Calculated properties

Formula	Space group	Functional	Result
LiTiB4	P6/mmm	DFT-r2SCAN	volumetric mass density 3.05 g/cm3; ΔE vs. competing phases 114 meV per atom; cohesive energy of the solid 5.74 eV atom⁻¹; DOS(E_F) 0.18 per eV per atom
AuInO2	R-3m	r2SCAN+rVV10	volumetric mass density 9.80 g/cm3; ΔE vs. competing phases 32 meV per atom; cohesive energy of the solid 4.24 eV atom⁻¹
NaYIn2F6	Fm-3m	DFT-r2SCAN	volumetric mass density 4.43 g/cm3; cohesive energy of the solid 4.53 eV atom⁻¹
Ra2TiTcO6	Amm2	r2SCAN+rVV10	volumetric mass density 8.57 g/cm3; ΔE vs. competing phases 11 meV per atom; cohesive energy of the solid 6.08 eV atom⁻¹